DFT results

* Hf2PtSi2 (space group P4/mbm, tetragonal), Pt_Hf^{0} center, 40-atom simulation cell: MS-B86bl density of states within about 0.4 eV of the Fermi level 0.363 states/eV per atom
* CaAgGe2 (space group Pnma, orthorhombic), Hf_Ca center, sublattice concentration 1/8: r2SCAN density of states within about 0.4 eV of the Fermi level 0.232 states/eV per atom